Simulation summary

r2SCAN gives SnIn6 [R-3, #148] an imaginary dielectric function ε_2 (interband only) at 3 eV of 5.7 and an imaginary dielectric function ε_2 (interband only) at 5 eV of 1.1.